Formula, Case, Functional, Remark, Result
amorphous InGaZnO_x (In/Ga/Zn molar ratio 2/1/3), "In atom (neighbours O at 2.03, 2.17, 2.20 and 2.27 Å; nearest metal Zn at 2.78 Å; 1.98 Å from the defect) with the most spin in its sphere at an O vacancy (charge +1; the missing O was bonded to 1 In and 2 Zn; nearest metals Zn at 1.6 Å, In at 2.0 Å, Zn at 2.5 Å, Zn at 3.3 Å and Zn at 3.4 Å)", r²SCAN, not checked against measurements; a learned potential made the glass; the structure isn't a minimum in HSE06; it may ionize in a larger cell; this method's Ga and In couplings were 30 to 70% too small in two measured radicals; the isotropic part lacks core polarization; this form is never the stable one in HSE06, A_iso(¹¹⁵In) 2243 MHz; ¹¹⁵In hyperfine interaction along the principal axis of weakest coupling 2181 MHz; principal ¹¹⁵In hyperfine coupling constant of intermediate magnitude 2189 MHz; largest-magnitude principal value of the ¹¹⁵In hyperfine tensor 2359 MHz
pristine (100) surface of TiN, "reaction [C2H5O]* + Ru(EtCp)(dmpd) → dmpd* + [C2H5O]Ru(EtCp) (Ru(EtCp)(dmpd) = (2,4-dimethylpentadienyl)(ethylcyclopentadienyl)ruthenium) at a full inhibitor layer of ethanol (bound by EtOH → C2H5O* + ½ H2; 6.7 per nm²), 1.78 nm² cell", rev-vdW-DF2//r2SCAN+rVV10, "not checked against measurements; from a constrained structure, not a true saddle; its electronic state is in doubt", "ETS − E(separated reactants) 6.21 eV; ETS − EIS, with the adsorbed state as initial state (IS) 6.69 eV"
the reaction Ru(C6H6)(tmm)(g) + 4 (CH3)2NNH2(g) → Ru(s) + C6H6(g) + 4 CH3NCH2(g) + 4 HCN(g) + 7 H2(g), tmm: trimethylenemethane, CCSD(T) with measured sublimation enthalpies, -, reaction enthalpy at 298 K 3.29 eV
"Hf₀.₅Zr₀.₅O₂:Sc (Pca2₁, 6.25% cation-site substitution, 1.56% of O sites vacant for charge balance)", "(111) film at 0% biaxial strain, one quasi-random Hf15Zr15Sc2O63 cell", r²SCAN, not checked against measurements, computed bandgap energy (counting any defect levels) 3.95 eV
gas-phase reaction Ti(C5Me5)(OMe)3 + H2 → Ti(C5Me5)H(OMe)2 + MeOH, -, r2SCAN-D4//PBE0-D3(BJ), not checked against measurements, enthalpy of reaction at 298 K 133.4 kJ mol⁻¹
fluorinated β-Ga₂O₃(010) with 11.6 F/nm², "ligand transfer F* + AlCl(CH3)2 → CH3* + AlFCl(CH3), which hands CH3 to a top Ga atom (originally bonded to 3 F and 2 O), 1.37 nm² cell", r2SCAN+rVV10, "this method missed its lab check on barriers; a higher saddle may lie on the way; the saddle covers only a later part of the step; the saddle covers only part of the step; the saddle may be that of another motion; the surface is metastable, as it has a lower form", transition-state energy relative to the adsorbed products 0.24 eV
adsorbed SiI₃CH₃ on Si-terminated NbSi₂(101̄2), -, rev-vdW-DF2, "an adsorbed state has a lower form, perhaps behind a barrier", "shortest interfacial I–Nb bond, adsorbate I to surface Nb 3.06 angstrom; adsorbate C–H bond length 1.10 angstrom; adsorbate C–Si bond length 1.87 angstrom; max. Si-I bond length (adsorbate) 2.54 angstrom"
unsupported (101) nanosheet comprising 6 cationic layers of t-HfO₂ (P42/nmc), "indexed on a 3.6 × 3.6 × 5.2 Å cell, bare, doped with 2 Al for Hf and 1 O vacancy per 45 Å² cell, dopants in the outermost cation layer", r2SCAN+rVV10, not checked against measurements; the doped film is only metastable, effective coordination number averaged over Al sites 4.35; mean Al–ligand bond length 1.825 angstrom; average Bader charge of Al 2.48 e; shortest Al–Al distance 2.81 angstrom; minimum Al–oxygen vacancy separation 2.49 angstrom; average change in host bond vectors far from the dopant sites 0.02 angstrom